diamond-cubic Ge [Fd-3m], Al on Ge's site next to N on Ge's site, in its lowest form at each charge
functional: HSE06
P_min (q = 0), lowest principal value of the elastic dipole tensor Pij (P > 0 for expansion): -12.8 eV
intermediate eigenvalue of the elastic dipole tensor in charge state 0 (positive for lattice expansion): -11.9 eV
P1 in the 0 charge state (elastic dipole principal values ordered P1 ≥ P2 ≥ P3, positive for dilatation of the crystal): -11.9 eV

zinc blende gallium(III) arsenide, Zn_{Ga}-Vac_{As}, lowest formation energy configuration for each q
functional: DD-r2SCAN
P_min (q = 0), lowest principal value of the elastic dipole tensor Pij (P > 0 for expansion): -11.2 eV
intermediate eigenvalue of the elastic dipole tensor in charge state 0 (positive for lattice expansion): -2.1 eV
P1 in the 0 charge state (elastic dipole principal values ordered P1 ≥ P2 ≥ P3, positive for dilatation of the crystal): -0.7 eV

c-boron arsenide, Si_{B}-Hᵢ, lowest formation energy configuration for each q
functional: HSE06
remark: not checked against measurements
P_min (q = 0), lowest principal value of the elastic dipole tensor Pij (P > 0 for expansion): 8.6 eV
intermediate eigenvalue of the elastic dipole tensor in charge state 0 (positive for lattice expansion): 17.3 eV
P1 in the 0 charge state (elastic dipole principal values ordered P1 ≥ P2 ≥ P3, positive for dilatation of the crystal): 17.3 eV

wurtzite AlN [P63mc], Sc on Al's site next to interstitial H, in its lowest form at each charge
functional: DD-r2SCAN
remark: not checked against measurements
lowest diagonal component of the elastic dipole tensor in its principal axes, for charge state +1 and a Fermi level at the valence band edge (positive if it swells the crystal): 9.6 eV
middle principal elastic dipole moment at charge +1, Fermi level at VBM (sign convention: positive expands the crystal): 10.9 eV
maximum eigenvalue of the elastic dipole tensor Pij for q = +1 and EF = E_VBM (positive = expansive): 15.3 eV

CaF2 [Fm-3m], vacancy of F next to a vacancy of F, in its lowest form at each charge
functional: HSE06
remark: a doubtful electronic state; not checked against measurements
P_min (q = 0), lowest principal value of the elastic dipole tensor Pij (P > 0 for expansion): 0.0 eV
intermediate eigenvalue of the elastic dipole tensor in charge state 0 (positive for lattice expansion): 1.5 eV
P1 in the 0 charge state (elastic dipole principal values ordered P1 ≥ P2 ≥ P3, positive for dilatation of the crystal): 2.7 eV

wurtzite zinc(II) oxide [P6₃mc], Ag_{Zn}-Si_{Zn}, lowest formation energy configuration for each q
functional: DD-r2SCAN
remark: not checked against measurements
lowest diagonal component of the elastic dipole tensor in its principal axes, for charge state +1 and a Fermi level at the valence band edge (positive if it swells the crystal): 4.2 eV
middle principal elastic dipole moment at charge +1, Fermi level at VBM (sign convention: positive expands the crystal): 4.7 eV
maximum eigenvalue of the elastic dipole tensor Pij for q = +1 and EF = E_VBM (positive = expansive): 7.4 eV

rutile stannic oxide, Ga_{Sn}-Ga_{Sn}, lowest formation energy configuration for each q
functional: r²SCAN
remark: the pair may not be bound; not checked against measurements
lowest diagonal component of the elastic dipole tensor in its principal axes, for charge state -2 and a Fermi level at the valence band edge (positive if it swells the crystal): -15.2 eV
middle principal elastic dipole moment at charge -2, Fermi level at VBM (sign convention: positive expands the crystal): -8.6 eV
maximum eigenvalue of the elastic dipole tensor Pij for q = -2 and EF = E_VBM (positive = expansive): -8.4 eV

monoclinic zirconium dioxide [P2₁/c], La_{Zr}-Vac_{O}, lowest formation energy configuration for each q
functional: DD-r2SCAN
remark: not checked against measurements
lowest diagonal component of the elastic dipole tensor in its principal axes, for charge state +1 and a Fermi level at the valence band edge (positive if it swells the crystal): 4.7 eV
middle principal elastic dipole moment at charge +1, Fermi level at VBM (sign convention: positive expands the crystal): 12.2 eV
maximum eigenvalue of the elastic dipole tensor Pij for q = +1 and EF = E_VBM (positive = expansive): 15.8 eV